Computed values

Q: What does HSE06 (relaxed in HSE06) give for amorphous InGaZnO4 (quenching rate = 270 K/ps) with one O atom replaced by F (mean over sites, Fermi level at the conduction band minimum, against ½F2 and ½O2) (remark: a learned potential made the glass; not checked against measurements; some of its traps are shallow in r2SCAN, and may ionise in a larger cell)?
A: The formation energy at charge -1 is 0.40 eV.

Task: estimate the optB88-vdW//rev-vdW-DF2 result for Ru(CO)2 adsorbed on Ru(0001) (remark: the same calculation in rev-vdW-DF2 missed its lab check).
Answer: energy of formation from Ru(s), CH4(g), H2O(g) and H2(g) 2.70 eV

Q: What does r2SCAN+rVV10//rev-vdW-DF2 give for the Mo(CO)5 adsorbate on Mo(321) (remark: the same calculation in rev-vdW-DF2 missed its lab check)?
A: The energy of formation from Mo(s), CH4(g), H2O(g) and H2(g) is 5.31 eV.

Q: What does rev-vdW-DF2 give for the CH3NC(CH3)NC adsorbate on Rh(111) (remark: this method missed its lab check)?
A: The formation energy taking CH4(g), NH3(g) and H2(g) as reference states is 3.89 eV.